- CrWN₂ (space group R3m, No. 160), parallel spins: r2SCAN magnetic moment per atom 0.66 μB/atom
- VSn₂PtS₈ (space group P-3m1, No. 164), fixed VSn₂PtSe₈ cell: HSE06 magnetic moment per atom 0.08 μB/atom
- Mo6Co7 (space group R-3m), at 3 GPa: PBEsol magnetic moment per atom 0.14 μB/atom
- TiTaNiGa₅ (space group P4/mmm, No. 123): TM magnetic moment per atom 0.13 μB/atom
- rutile VO₂: PBEsol+U magnetic moment per atom 0.33 μB/atom
- MnFe₄Pt₃Pd₄ (space group Pmmm, No. 47), fixed MnFe₄Pt₃Ni₄ cell: HSE06 magnetic moment per atom 1.70 μB/atom
- Ba₂SrFeS₆ (space group I4/m, No. 87): OFR2 magnetic moment per atom 0.39 μB/atom
- LaCo (space group P6₃/mmc, No. 194), (0001) in-plane biaxial strain of +1%: optB88-vdW (remark: doubtful) magnetic moment per atom 0.24 μB/atom
- CsNiRhCl₆ (space group P-31m, No. 162): PBEsol magnetic moment per atom 0.19 μB/atom
- SrMn2F6 (space group P-31m): LDA magnetic moment per atom 1.11 μB/atom
- Re₃Se₂Te₄ (space group P-6m2, No. 187): r2SCAN+rVV10 magnetic moment per atom 0.29 μB/atom
- TiMoWO9 (space group P4mm): r2SCAN (remark: doubtful) magnetic moment per atom 0.16 μB/atom
- Co₃Ga (space group Pm-3m, No. 221), (001) in-plane biaxial strain of +2%: OFR2 magnetic moment per atom 1.02 μB/atom
- HfTiVSe₆ (space group Cm, No. 8), uniaxially strained by +1.5% along [010]: BEEF-vdW magnetic moment per atom 0.13 μB/atom
- Sc₂MnCuSi₄ (space group Amm2, No. 38): PBEsol+SOC magnetic moment per atom 0.19 μB/atom
- WMnPd4 (space group P4/mmm): r2SCAN (remark: not the ground state) magnetic moment per atom 0.78 μB/atom
- Na2RuBr6 (space group R-3): r2SCAN+rVV10 magnetic moment per atom 0.22 μB/atom
- V₂Nb₂O₇ (space group C2/m, No. 12), fixed V₂Ti₂O₇ cell: HSE06 magnetic moment per atom 0.40 μB/atom
- CaCrF₆ (space group R-3, No. 148): LDA magnetic moment per atom 0.25 μB/atom
- ScFeGe (space group I4/mmm), spins alternating (001) planes: PBEsol+SOC magnetic moment per atom 0.00 μB/atom
- YbFe2Ge2 (space group I4/mmm), spins alternating (110) planes: HSE06 magnetic moment per atom 0.00 μB/atom
- weberite Na₂NiCrF₇, (001) in-plane biaxial strain of -1.5%: PBEsol magnetic moment per atom 0.45 μB/atom
- Ti₃VS₆ (space group R-3, No. 148): PBEsol magnetic moment per atom 0.18 μB/atom
- Ta2WFe (space group P4/mmm), spins alternating (001) planes: HSE06 magnetic moment per atom 0.00 μB/atom
- LaMn₂In₂B (space group P4/mmm, No. 123): BEEF-vdW magnetic moment per atom 0.74 μB/atom
- FeNbF6 (space group Fm-3m), spins alternating (111) planes: vdW-DF2 magnetic moment per atom 0.00 μB/atom
- Hf₂VTe₆ (space group C2/m, No. 12): rev-vdW-DF2 magnetic moment per atom 0.17 μB/atom
- CrFePt6 (space group P4/mmm), +1.6% biaxial strain in the (110) plane, other dimensions held: v2-sregTM magnetic moment per atom 0.95 μB/atom
- Ru₂CoPt₄Cu (space group P4/mmm, No. 123), (001) in-plane biaxial strain of -0.5%: r2SCAN-L magnetic moment per atom 0.56 μB/atom
- ordered Hf₀.₅Ti₀.₅TaO₄ (space group P2/m, No. 10), at 7.5 GPa: AM05 magnetic moment per atom 0.11 μB/atom
- Np₂Te₅ (space group P4₂/nmc, No. 137), uniaxially strained by +0.5% along [110]: HSE06 magnetic moment per atom 1.00 μB/atom
- Cu₂FeGeSe₄ (space group Pmn2₁, No. 31): GAM (remark: not the ground state) magnetic moment per atom 0.50 μB/atom